Calculated properties

Formula	Space group	Functional	Remark	Energy of formation [eV per atom]
HfTiSe4	P-4m2	MACE-MPA-0 (machine-learned potential)	-	-0.86
Co2GePt	Fm-3m	PBEsol	-	-0.04
Ge5C3	P-43m	PET-MAD-S 1.6 (machine-learned potential)	-	0.59
Cl6KLiW	F-43m	PBEsol	-	-1.21
CuSbTe2	R-3m	PBEsol	-	-0.02
RuMoWTiO8	Pm	PBE	doubtful: it includes the strain energy of another functional's geometry	-1.95
CdHg5Sb4	P-42m	BLYP	doubtful: it includes the strain energy of another functional's geometry	0.23
GaIn2N6Sc3	Cm	PBE	-	-0.90